Simulation summary

We ran HSE06-D3(BJ)//r2SCAN+rVV10 with a ωB97M-V cluster correction on the reaction N-SiCl3* + NH2 → N-SiCl2(NH2)* + Cl (ligand's substitution by a radical; following N-H* + SiCl4 → N-SiCl3* + HCl; the grafted Si is bonded to one NH of the surface) on β-Si3N4(0001) bearing 6.0 NH2 groups and 6.0 NH groups per nm² (surface supercell of 1.50 nm²) (remark: not checked against measurements) and found that its reaction energy with both reactants and products at infinite separation is 0.01 eV. When the etch step (*O)3SiF + HCl(g) + NH3(g) → (*O)2SiClF + *OH + NH3(g) (HCl breaking the Si-O back bond, with NH3 as the proton's relay) on α-cristobalite SiO2(101) with 4.9 single silanols per nm² (1.63 nm² cell) is calculated with r2SCAN+rVV10 (remark: not checked against measurements; the product is barely a minimum), the energy of the adsorbed products relative to the separated reactants is 0.06 eV. When the reaction AlH(CH3)Cl* → AlH(CH3)* + Cl* on Al-terminated NiAl(100) is calculated with rev-vdW-DF2 (remark: this method puts whole depositions too far uphill), the reaction energy relative to isolated adsorbed species, without coadsorbate interactions is -0.27 eV. We ran HSE06-D3(BJ)//r2SCAN+rVV10 on the etch step F2(g) → 2 F (each on 2 Sr) (F2 breaking its F-F bond) on pristine tetragonal SrTiO3(001) with SrO termination (cell area 1.21 nm²) (remark: not checked against measurements) and found that its ΔE_rxn (separated reactants → product) is -4.20 eV.